DFT results

At the HSE06 level, Sn<sub>3</sub>Ge<sub>5</sub> (P-43m) shows a mean density of states in a window of roughly ±0.4 eV centred on E<sub>F</sub> of 0.048 states/eV per atom and an alloy formation energy referenced to the Fd-3m phases of germanium and tin of 47.21 meV per atom.

According to HSE06+D3(BJ), WV<sub>3</sub>S<sub>8</sub> (P-6m2) has a mean density of states in a window of roughly ±0.4 eV centred on E<sub>F</sub> of 0.077 states/eV per atom, a spin polarization near the Fermi level of -58.66 %, a G<sub>H</sub> of 45.30 GPa, an E<sub>VRH</sub> of 110.6 GPa, a c<sub>11</sub> of 226.1 GPa and a c<sub>12</sub> of 61.11 GPa.

According to vdW-DF2, V<sub>4</sub>NiPd (P2/m) has a mean density of states in a window of roughly ±0.4 eV centred on E<sub>F</sub> of 1.181 states/eV per atom.

According to HSEsol+SOC, ZnHgAl (P4/nmm) (remark: doubtful) has a mean density of states in a window of roughly ±0.4 eV centred on E<sub>F</sub> of 0.263 states/eV per atom.